Calculated properties

compound  symmetry  theory  remark  formation energy [eV/atom]
Fr3HCl2  P-3m1  HSE06  -  -1.37
MgHg2SSe2  Cmc21  PET-MAD-S 1.6 (machine-learned potential)  -  -0.68
FeMn2TiO6  R3  LDA  doubtful: it includes the strain energy of another functional's geometry  -2.35
Mo2Ru  P-3m1  MACE-MPA-0 (machine-learned potential)  -  0.17
Nb2PtNiCu2Al2  P-4m2  vdW-DF  -  -0.35
PtAu4Cu3  Pmmm  r²SCAN-L  doubtful: it includes the strain energy of another functional's geometry  -0.02
AuAg2InSn4  P-3m1  HSE06  -  0.05
trirutile-type MgBi2O6  -  LDA  doubtful: it includes the strain energy of another functional's geometry  -1.60
LiLuPtGe  F-43m  MACE-MPA-0 (machine-learned potential)  -  -0.86
Nb15Cr  Cmmm  MACE-MPA-0 (machine-learned potential)  -  0.01
CoC6N6H3  P-31m  PBEsol  -  0.27
ordered YSi0.5Ge0.5  Amm2  optB86b-vdW  -  -0.92
Fe3PdPtNi7  Pmmm  BLYP  doubtful: it includes the strain energy of another functional's geometry  -0.06
Hf3SnO8  Cmmm  PBEsol  -  -2.99
Ta3Zr3VBi2  P-62m  r2SCAN  -  -0.09
Pt4Cd3Al  I4/mmm  vdW-DF-cx  -  -0.48
Cd3Mg3Se2Te4  Cm  r2SCAN  doubtful: it includes the strain energy of another functional's geometry  -0.88
In2TiF6  C2/m  OFR2  -  -2.66
VMoF6  R-3  HSE06  -  -2.98
TaSnSSe3  P3m1  rev-vdW-DF2  -  -0.59
SrTi2HfO6  P4/mmm  LDA  -  -3.27
Sn5GeSe6  C2/m  r²SCAN-L  doubtful: it includes the strain energy of another functional's geometry  -0.36
NaBe4As3  P4/mmm  AM05  -  -0.17
NiSn2  I4/mcm  PBEsol  -  -0.19